Simulation summary

HSE gives monoclinic MgZnGe2Te6 in Pm (remark: doubtful: it includes the strain energy of another functional's geometry) an energy of mixing ΔE_mix (reference states: MgGeTe3 and ZnGeTe3, both in space group Pm) of 6.025 meV atom⁻¹.